Calculated properties

Formula & System & Theory & Remark & Isotropic component of the ⁶⁹Ga hyperfine coupling tensor [MHz] & Smallest-magnitude ⁶⁹Ga A-tensor principal value [MHz] & Principal ⁶⁹Ga HFCC (middle in magnitude) [MHz] & ⁶⁹Ga hyperfine tensor eigenvalue of greatest magnitude [MHz] \\
\hline
Ga-Zn-O in the amorphous phase (Ga:Zn at. ratio 5:1) & Ga atom (neighbours O at 1.84, 1.88, 1.89 and 1.98 Å; nearest metal Ga at 2.89 Å; 1.8 Å from the defect) at an O vacancy (charge +1; the missing O was bonded to 3 Ga; nearest metals Ga at 1.8 Å, Ga at 1.9 Å, Ga at 2.5 Å, Zn at 3.1 Å and Ga at 3.4 Å) & LAK on r2SCAN geometries & not checked against measurements; a learned potential made the glass; the isotropic part lacks core polarization; this form is never the stable one in HSE06 & 505 & 479 & 482 & 553 \\
amorphous InGaZnO4 with a low mass density of 5.24 g cm⁻³ & Ga atom (neighbours O at 1.83, 1.83 and 1.88 Å; nearest metal Ga at 3.14 Å; 1.73 Å from the defect) with the most spin in its sphere at an O vacancy (charge +1; the missing O was bonded to 2 Ga and 2 Zn; nearest metals Ga at 1.7 Å, Zn at 2.1 Å, Zn at 2.3 Å, Ga at 2.6 Å and Zn at 3.5 Å) & HSE06 on r2SCAN geometries & not checked against measurements; a learned potential made the glass; the structure isn't a minimum in HSE06; this method's Ga and In couplings were 30 to 70% too small in two measured radicals; the isotropic part lacks core polarization; this form is never the stable one in HSE06 & 1897 & 1827 & 1830 & 2035 \\
amorphous In-Ga oxide (In:Ga = 1:5) & Ga atom (neighbours O at 1.81, 1.82 and 1.84 Å; nearest metal Ga at 2.74 Å; 2.36 Å from the defect) with the most spin in its sphere at an O vacancy (charge +1; the missing O was bonded to 3 Ga; nearest metals Ga at 1.8 Å, Ga at 2.2 Å, Ga at 2.4 Å, Ga at 3.4 Å and Ga at 3.5 Å) & LAK on r2SCAN geometries & not checked against measurements; a learned potential made the glass; the isotropic part lacks core polarization; this form is never the stable one in HSE06 & 1114 & 1040 & 1043 & 1258 \\
amorphous-phase Ga2O3 & Ga atom (neighbours O at 1.93, 1.98, 2.02 and 2.03 Å; nearest metal Ga at 2.72 Å; 1.66 Å from the defect) with the most spin in its sphere at an O vacancy (charge +1; the missing O was bonded to 3 Ga; nearest metals Ga at 1.7 Å, Ga at 1.7 Å, Ga at 2.5 Å, Ga at 3.1 Å and Ga at 3.1 Å) & HSE06 on r2SCAN geometries & not checked against measurements; a learned potential made the glass; this method's Ga and In couplings were 30 to 70% too small in two measured radicals; the isotropic part lacks core polarization; this form is never the stable one in HSE06 & 2157 & 2101 & 2103 & 2268 \\
Ga-Zn-O in the amorphous phase (Ga:Zn at. ratio 1:1) & Ga atom (neighbours O at 1.82, 1.83 and 1.88 Å; nearest metal Zn at 2.63 Å; 2.72 Å from the defect) with the most spin in its sphere at an O vacancy holding one H (charge 0; as H on metal; the missing O was bonded to 1 Ga and 2 Zn; nearest metals Zn at 1.5 Å, Zn at 2.1 Å, Ga at 2.7 Å, Ga at 3.0 Å and Ga at 3.4 Å) & DFT (r2SCAN) & not checked against measurements; a learned potential made the glass; this method's Ga and In couplings were 30 to 70% too small in two measured radicals; the isotropic part lacks core polarization; this form is never the stable one in HSE06 & 1659 & 1588 & 1591 & 1798 \\
Ga-Zn-O in the amorphous phase (Ga:Zn at. ratio 2:1) & Ga atom (neighbours O at 1.83, 1.83, 1.87 and 1.87 Å; nearest metal Ga at 2.94 Å; 2.49 Å from the defect) at an O vacancy holding two H (charge +1; as two H on metals; the missing O was bonded to 2 Ga and 2 Zn; nearest metals Ga at 2.2 Å, Zn at 2.4 Å, Ga at 2.4 Å, Zn at 2.6 Å and Ga at 3.6 Å) & HSE06 on r2SCAN geometries & a learned potential made the glass; this method's Ga and In couplings were 30 to 70% too small in two measured radicals; the isotropic part lacks core polarization; this form is never the stable one in HSE06 & -31.4 & -30.8 & -31.4 & -31.9 \\